DFT results

- La2ZnCrO6 (space group R-3), neutral La vacancy, 40-atom cell, from the pure elements: mBEEF (remark: doubtful: it includes the strain energy of another functional's geometry) defect formation enthalpy ΔHf 9.90 eV
- Ba2Mg17 (space group R-3m, no. 166), v_Mg^× center (10-fold site), Ba-rich environment, 38 atoms per supercell: MACE-MPA-0 (machine-learned potential) defect formation enthalpy ΔHf 0.73 eV
- BaSi2 (space group P6/mmm, no. 191), Ba_i^× center, Ba-rich environment, 36 atoms per supercell: r²SCAN defect formation enthalpy ΔHf 3.23 eV
- Na2In2SiS6 (space group Cc, no. 9), v_Na^× center (5-fold site), 44-atom cell, chemical potentials of the pure elements: PET-OMat-S+D3(BJ) (machine-learned potential) defect formation enthalpy ΔHf 3.00 eV
- BaPtIrGe2 (space group I-4m2, no. 119), v_Ir^× center, 25-atom cell, chemical potentials of the pure elements: MACE-MPA-0 (machine-learned potential) defect formation enthalpy ΔHf 0.75 eV
- Na2Ga2O2SSe (space group Pm, no. 6), S_Se^× center, 32-atom cell, chemical potentials of the pure elements: LDA (remark: doubtful: it includes the strain energy of another functional's geometry) defect formation enthalpy ΔHf -0.42 eV
- CsMnAs (space group P4/nmm), neutral Cs vacancy, 24-atom cell, from the pure elements: MACE-MPA-0 (machine-learned potential) (remark: doubtful: it relaxed to a cell whose proportions differ from the given one's by over 8%) defect formation enthalpy ΔHf 0.81 eV
- Fr2PtTe2 (space group Immm, no. 71), v_Pt^× center, 35-atom cell, chemical potentials of the pure elements: PBEsol (remark: doubtful) defect formation enthalpy ΔHf 2.01 eV
- ScZrSnC (space group P-6m2, no. 187), Zr_Sc^× center, 32-atom cell, chemical potentials of the pure elements: r²SCAN defect formation enthalpy ΔHf -0.29 eV
- Fe4Pt5 (space group I4/mmm, no. 139), v_Fe^× center, Pt-rich environment, 27 atoms per supercell: PBEsol defect formation enthalpy ΔHf 1.28 eV
- In5GaSb6 (space group P2, no. 3), v_In^× center (site 3 of 3), 24-atom cell, chemical potentials of the pure elements: PET-OMat-S (machine-learned potential) defect formation enthalpy ΔHf 2.13 eV
- Co2AlGe (space group P4/mmm, no. 123), Al_Co^× center, 32-atom cell, chemical potentials of the pure elements: r²SCAN+rVV10 defect formation enthalpy ΔHf 1.85 eV
- SrRhGa6 (space group P4/mmm), neutral Rh vacancy, 32-atom cell, from the pure elements: LDA (remark: doubtful: it includes the strain energy of another functional's geometry) defect formation enthalpy ΔHf 2.40 eV
- TaNbO5 (space group C2, no. 5), v_O^× center (site 1 of 6), 28-atom cell, chemical potentials of the pure elements: optB88-vdW (remark: doubtful: it includes the strain energy of another functional's geometry) defect formation enthalpy ΔHf 6.64 eV
- RhPt5Zn6 (space group P2/m), neutral Pt vacancy (next to 4 Pt and 8 Zn), 24-atom cell, from the pure elements: r²SCAN+rVV10 (remark: doubtful: it includes the strain energy of another functional's geometry) defect formation enthalpy ΔHf 1.51 eV
- La5Zn3 (space group P4/mmm, no. 123), Zn_i^× center, Zn-rich environment, 32 atoms per supercell: MACE-MPA-0 (machine-learned potential) (remark: doubtful) defect formation enthalpy ΔHf 0.40 eV
- Mn3FeAl4 (space group P4/mmm), neutral Al-on-Mn antisite (next to 8 Al and 6 Mn), 32-atom cell, from the pure elements: PET-OMat-S (machine-learned potential) (remark: doubtful: it relaxed to a cell whose proportions differ from the given one's by over 8%) defect formation enthalpy ΔHf 0.58 eV
- Mg2WPd9 (space group P4/mmm, no. 123), W_Mg^× center, 48-atom cell, chemical potentials of the pure elements: HSE06 (remark: doubtful: it includes the strain energy of another functional's geometry) defect formation enthalpy ΔHf 1.35 eV
- WMo3STe7 (space group Cm), neutral Te vacancy (site 3 of 7), 24-atom cell, from the pure elements: rVV10 defect formation enthalpy ΔHf 2.85 eV
- Cs5HF4 (space group I4/m, no. 87), Cs_i^× center, 30-atom cell, chemical potentials of the pure elements: LDA (remark: doubtful: it includes the strain energy of another functional's geometry) defect formation enthalpy ΔHf 2.78 eV
- Rb2OsF2Cl4 (space group C2/m, no. 12), Os_Rb^× center, 36-atom cell, chemical potentials of the pure elements: r²SCAN defect formation enthalpy ΔHf 7.64 eV
- Na2LiTlCl6 (space group R3, no. 146), v_Na^× center (site 1 of 2), 40-atom cell, chemical potentials of the pure elements: r²SCAN (remark: doubtful: the cell's symmetry or starting geometry may have kept it from a lower structure) defect formation enthalpy ΔHf 5.59 eV
- Ge7Si (space group P21/m, no. 11), v_Ge^× center (site 2 of 7), Ge-rich environment, 64 atoms per supercell: PET-OMat-S (machine-learned potential) defect formation enthalpy ΔHf 2.34 eV
- La3Sb2S (space group P-3m1, no. 164), S_Sb^× center, 24-atom cell, chemical potentials of the pure elements: PET-OMAD-S (machine-learned potential) defect formation enthalpy ΔHf -1.80 eV
- Mg3Y3IrPt2 (space group P31m, no. 157), N_i^× center, 27-atom cell, chemical potentials of the pure elements: LDA (remark: doubtful: it includes the strain energy of another functional's geometry) defect formation enthalpy ΔHf -2.20 eV
- K4ThO4 (space group C2/m), neutral K vacancy (5-fold site), 27-atom cell, from the pure elements: PBEsol defect formation enthalpy ΔHf 2.73 eV
- MgNbPt2 (space group P4/mmm, no. 123), H_i^× center, 32-atom cell, chemical potentials of the pure elements: r²SCAN defect formation enthalpy ΔHf 0.32 eV
- HfTi4S10 (space group P-3m1, no. 164), Ti_i^× center, 60-atom cell, chemical potentials of the pure elements: PET-OMAD-S+D3(BJ) (machine-learned potential) defect formation enthalpy ΔHf -2.94 eV
- Cd2SnBr6 (space group C2/m, no. 12), Sn_Cd^× center, 36-atom cell, chemical potentials of the pure elements: PET-OMat-S+D3(BJ) (machine-learned potential) defect formation enthalpy ΔHf 0.25 eV
- InGaSeTe (space group P3m1, no. 156), O_i^× center, 36-atom cell, chemical potentials of the pure elements: LDA (remark: doubtful: it includes the strain energy of another functional's geometry) defect formation enthalpy ΔHf -2.36 eV
- Cu3NbS3Se (space group R3m, no. 160), v_Nb^× center, 32-atom cell, chemical potentials of the pure elements: HSE06 (remark: doubtful: it includes the strain energy of another functional's geometry) defect formation enthalpy ΔHf 7.72 eV
- La2Ni4GaSi3 (space group P-4m2), neutral La-on-Ni antisite (site 3 of 3), 30-atom cell, from the pure elements: LDA (remark: doubtful: it includes the strain energy of another functional's geometry) defect formation enthalpy ΔHf 1.97 eV